1. PtPdNi2 (#99): WC (remark: doubtful: it includes the strain energy of another functional's geometry) E_form 0.00 eV atom⁻¹
2. ScMn4Al8 (#139): r²SCAN (remark: doubtful: it includes the strain energy of another functional's geometry) E_form -0.26 eV atom⁻¹
3. PZT 50/50 (#38): GGA-PBEsol E_form -2.44 eV atom⁻¹
4. WReS2Te2 (#187): DFT-LDA (remark: doubtful: it includes the strain energy of another functional's geometry) E_form -0.19 eV atom⁻¹
5. Cu2InScO4 (#164): GGA-PBE E_form -1.76 eV atom⁻¹
6. ZnMnTe2 (#8): PET-OMat-S+D3(BJ) (machine-learned potential) E_form -0.22 eV atom⁻¹
7. YSc4N5 (#71): PET-OMAD-S+D3(BJ) (machine-learned potential) E_form -2.15 eV atom⁻¹
8. NiAgCu4 (#166): r²SCAN (remark: doubtful: it includes the strain energy of another functional's geometry) E_form 0.50 eV atom⁻¹